Computed values

Fm-3m Ir(111) on P63mc InN(0001)A | r2SCAN+rVV10 with HSE06 band edges (remark: this method failed a lab check: a barrier's change between two metals on one substrate) | n-type Schottky barrier height -0.282 eV | p-type Schottky barrier height 0.966 eV
CaZrO₃ (001) covered by FeCo (110) | r2SCAN+rVV10 with HSE06 band edges (remark: this method failed a lab check: a barrier's change between two metals on one substrate) | n-type Schottky barrier height 1.37 eV | p-type Schottky barrier height 4.26 eV
AgInTe₂ (110) covered by Sc₃InN (110) | r2SCAN+rVV10 with HSE06 band edges (remark: this method failed a lab check: a barrier's change between two metals on one substrate) | n-type Schottky barrier height -0.193 eV | p-type Schottky barrier height 0.990 eV
perovskite CaSnO₃ (001) covered by YGa₂ (101̄1) | r2SCAN+rVV10 with HSE06 band edges (remark: this method failed a lab check: a barrier's change between two metals on one substrate) | n-type Schottky barrier height 0.185 eV | p-type Schottky barrier height 4.02 eV